Computed values

Crystal & System & Theory & Remark & ⁶⁷Zn quadrupolar coupling constant C_Q [MHz] & Quadrupolar asymmetry parameter η$_{Q}$ \\
\hline
InGaZnO$_{4}$ (amorphous, quench rate = 270 K/ps) & Zn atom (bonded to 5 O at 1.97 to 2.43 Å), melt-quench model no. 7, without defects & r²SCAN & such values missed their lab check; a learned potential made the glass & 19.0 & 0.77 \\
amorphous multicomponent oxide with In, Ga and Zn cations in a mole ratio of 1:3:6 & Zn atom (with a share of the trapped electrons; neighbours O at 2.00, 2.11 and 2.21 Å; nearest metal Zn at 2.50 Å; 1.53 Å from the defect) at an O vacancy (charge 0; the missing O was bonded to 1 Ga and 3 Zn; nearest metals Zn at 1.5 Å, Zn at 1.6 Å, Zn at 1.9 Å, Ga at 2.6 Å and Zn at 3.1 Å) & r²SCAN & such values missed their lab check; a learned potential made the glass; includes a lasting rearrangement of the glass & 22.4 & 0.84 \\